Calculated properties

Crystal & Space group & Case & Method & Remark & Result & experiment \\
\hline
Zn$_3$BeTe$_4$ & Cm & +2% uniaxial strain along [001] & PBEsol+D3 & - & computed minimum direct energy gap 1.559 eV & - \\
cubic antiperovskite Na$_3$OCl & - & -2% biaxial strain in the (111) plane & TASK & - & hole eff. mass (directional harmonic avg.) 3.182 m₀ & - \\
TiSiC$_2$ & P6$_3$mc & -1.5% uniaxial strain along [0001] & LAK & - & E$_{strain}$ 2.868 meV/atom; tension-positive uniaxial stress -5.345 GPa & - \\
ordered Ge$_{0.25}$Si$_{0.75}$C & R3m & at 15 GPa & PBEsol & - & atomic volume 10.1 A^3/atom & - \\
BiNdNaI & P4/mmm & - & MACE-MPA-0 (machine-learned potential) & - & lowest optical phonon frequency at Γ (imaginary shown as negative) 47.15 1/cm & - \\
ordered AlP$_{0.25}$Sb$_{0.75}$ & Pmm2 & - & SCAN & doubtful: it includes the strain energy of another functional's geometry & E$_{form}$ -0.30 eV atom⁻¹ & - \\
Ti$_2$CH & R-3m & - & PBEsol & - & E$_{form}$ -0.78 eV atom⁻¹ & - \\
cubic perovskite ZrBaO$_3$ & - & - & GW (G0W0 from PBE) & - & computed bandgap 4.51 eV & band gap = 5.3 eV (cubic perovskite) \\
ordered Sn$_{0.5}$Si$_{0.5}$O$_2$ & C2 & +3% biaxial strain in the (100) plane & SevenNet-0 (machine-learned potential) & - & E$_{strain}$ 5.419 meV/atom; average in-plane normal stress (+ tensile, − compressive) 1.593 GPa & - \\
rock-salt GaAs & Fm-3m & - & PBE & - & isotropic aggregate V$_P$ 4.086 km/s; polycrystalline transverse sound velocity 1.873 km/s; elastic-constant Debye temperature T$_D$ 232.8 K & GaAs (F-43m): longitudinal speed of sound = 5.24 km/s, transverse speed of sound = 3.35 km/s (single crystal, 300 K, piezoelectrically active shear mode); GaAs (zinc blende, F-43m): Debye temperature = 360 K (calorimetric) \\
Nb$_2$HfBa$_3$O$_9$ & P4/mmm & - & PBEsol & - & atomic volume 13.7 A^3/atom & - \\
Al$_3$Cu$_3$AgPt$_5$ & P2/m & -2% biaxial strain in the (100) plane & PBEsol & - & atomic volume 13.5 A^3/atom & - \\
Sn3S5Se & P3m1 & - & PBE+D3(BJ) & without LO-TO splitting & highest phonon wavenumber at q = 0 (without LO–TO splitting) 344 1/cm & - \\
Mn$_2$As & P4/nmm & - & PBEsol & - & electronic density of states near the Fermi level (within about 0.2 eV) 0.622 states/eV per atom; spin polarization ratio near the Fermi energy -25.66 %; max. atomic spin moment m$_s$ 2.825 μB & ordered moment = 3.5 μB (Cu2Sb (C38) type, for Mn, 298 K, B site, neutron diffraction) \\
ordered Sc$_{0.5}$In$_{0.25}$Al$_{0.25}$N & R-3m & -1.2% biaxial strain in the (0001) plane & PBEsol & - & electron band mass 0.50 m₀ & - \\
ordered Cs$_{0.5}$Rb$_{0.5}$Cl & P-3m1 & - & vdW-DF-cx & - & atomic volume 38.1 A^3/atom & - \\